DFT results

Compound & Space group & System & Method & Remark & Result \\
\hline
Cu$_2$Ge$_3$O$_8$(100) slab & #12 & 4.8 Å thick film & r²SCAN+D3(BJ) & not the ground state; doubtful: it includes the strain energy of another functional's geometry & specific surface energy 0.84 J/m2 \\
Nb$_6$Mo$_5$Mn & #71 & neutral hydrogen interstitial defect (H$_{i}$), 24 atoms per supercell & GGA-PBEsol & - & electronic DOS in a window of about ±0.4 eV centered on the Fermi energy 0.628 states/eV per atom \\
LaTi$_2$Ga$_4$ & - & film with its surfaces parallel to the (100) planes, thickness ≈ 14 Å, indices referred to the ordered cell & HSE & - & work function 4.39 eV \\
Ag$_2$ZnSiO$_4$ & #82 & - & GGA-PBEsol & doubtful: the gap is so narrow that the bands may be inverted & electron effective mass 0.27 m₀ \\
Fe$_2$Pd$_6$Ag(001) slab & #12 & 7.6 Å thick film & HSE & - & work function 4.22 eV \\
Sr$_5$Ca & #59 & - & HSE & - & calculated E$_g$ 0.00 eV \\
FeRhS$_4$ & #14 & - & GGA-PBEsol & - & bulk modulus K 170 GPa \\
ZrTi4Co & P4/mmm & (110) surface, 8.3 Å film & GGA-PBEsol & - & average nearest-neighbor distance 2.602 Å; extent of the slab's atomic coordinates along the surface normal 6.505 Å; shortest nearest-neighbor distance 2.396 Å \\
Au5AgSb & P4/mmm & neutral Au vacancy (10-fold site), 28-atom cell & r²SCAN & - & electronic DOS in a window of about ±0.4 eV centered on the Fermi energy 0.350 states/eV per atom \\
Sr$_2$GeO$_4$ & #14 & selenium on the oxygen site (SeO) (site 1 of 4), 1 out of 16 & HSE & - & cell parameter a 6.083 Å; lattice parameter b 7.364 Å; lattice constant c 11.63 Å; average nearest-neighbor distance at the doped site 2.272 Å; volume change per atom 6.647 % \\
B2 PdAl & - & tantalum on the palladium site (TaPd), 1 out of 16 & r²SCAN & - & cell parameter a 3.064 Å; ⟨d$_{NN}$⟩ (dopant site, 8-fold coordination) 2.695 Å; volume change per atom 1.190 % \\
Ti6In2N & P4/mmm & Sn substituting for In, 1 in 8 & GGA-PBEsol & - & electronic DOS in a window of about ±0.4 eV centered on the Fermi energy 1.161 states/eV per atom \\